{"compound": "BaCuSn3", "space_group": "I4mm", "system": "(100) surface, 4.9 Å film", "method": "DFT-r2SCAN", "remark": "doubtful: it includes the strain energy of another functional's geometry", "surface formation energy [J/m2]": 0.52}